When Sr<sub>2</sub>Cd<sub>17</sub> (space group R-3m) is calculated with r²SCAN, the width of the photon-energy interval showing hyperbolic behaviour is 0.00 eV, the metric chroma (C*) is 0.0, the CIELAB L* is 90, the color coordinate a* is 0.00, the b* is 0.0 and the smallest principal value of ħω_p is 4.28 eV.
When Sc<sub>7</sub>SiS<sub>5</sub> (space group Cmcm) is calculated with r²SCAN, the width of the photon-energy interval showing hyperbolic behaviour is 0.00 eV, the metric chroma (C*) is 15, the CIELAB L* is 71, the color coordinate a* is 7, the b* is 13 and the smallest principal value of ħω_p is 1.94 eV.
When Zr<sub>3</sub>S<sub>4</sub> (space group Cmmm) is calculated with r²SCAN, the width of the photon-energy interval showing hyperbolic behaviour is 0.00 eV, the metric chroma (C*) is 46, the CIELAB L* is 79, the color coordinate a* is -1, the b* is 46 and the smallest principal value of ħω_p is 4.58 eV.
We ran r²SCAN on MoO<sub>2</sub> (space group Pnma) and found that its width of the photon-energy interval showing hyperbolic behaviour is 0.69 eV, its metric chroma (C*) is 10, its CIELAB L* is 61, its color coordinate a* is -3, its b* is -10 and its smallest principal value of ħω_p is 0.98 eV.